Calculated properties

[r2SCAN] InCuY2 [Fm-3m, no. 225]: volume = 24.1 Å³/atom
[r2SCAN] Hg2CdMgTe4 [P-42m, no. 111]: volume = 35.0 Å³/atom
[HSE06] MgNb2Sc [P4/mmm, no. 123]: volume = 19.5 Å³/atom
[PBEsol] SnSiGe5C [Pm, no. 6]: volume = 20.4 Å³/atom